Calculated properties

Q: What does r²SCAN+rVV10 give for orthorhombic Rb$_2$S$_3$ (100) on top of cuprite Cu$_2$O (110)?
A: The work of separation W$_{sep}$ is 0.81 J m⁻².

Task: estimate the r²SCAN+rVV10 result for Pm-3m TiIr3(100) on I41md TaAs(001).
Answer: work of separation W$_{sep}$ 3.62 J m⁻² and work function of TiIr$_3$ minus that of TaAs 0.81 eV

Task: estimate the r²SCAN+rVV10 result for cubic TiW (100) [bcc (100)] on top of monoclinic B$_4$C (010) (remark: this method failed a lab check: work of separation).
Answer: work of separation W$_{sep}$ 5.05 J m⁻²

Task: estimate the r²SCAN+rVV10 result for tetragonal LaCuOS (001) on top of matlockite-type BaHBr (001).
Answer: work of separation W$_{sep}$ 0.33 J m⁻²

Task: estimate the r²SCAN+rVV10 result for cubic TiC (100) on top of TaN (11-20) (P-62m).
Answer: work of separation W$_{sep}$ 1.07 J m⁻² and work function of TiC minus that of TaN -0.43 eV

Q: What does r²SCAN+rVV10 give for P63/mmc K3Sb(0001) on 4H SiC(0001)A?
A: The work of separation W$_{sep}$ is 0.90 J m⁻², the closest atomic contact across the interface is 2.32 Å and the interface dipole Δ is -4.56 eV.

Task: estimate the r²SCAN+rVV10 result for A15 W (111) on top of rhombohedral KTbS$_2$ (0001) (remark: this method failed a lab check: work of separation).
Answer: work of separation W$_{sep}$ 0.36 J m⁻²

Q: What does r²SCAN+rVV10 give for cubic BaF$_2$ (111) on top of α-BaCu$_2$Se$_2$ (101)?
A: The work of separation W$_{sep}$ is 0.51 J m⁻², the closest atomic contact across the interface is 2.31 Å and the interface dipole Δ is -0.93 eV.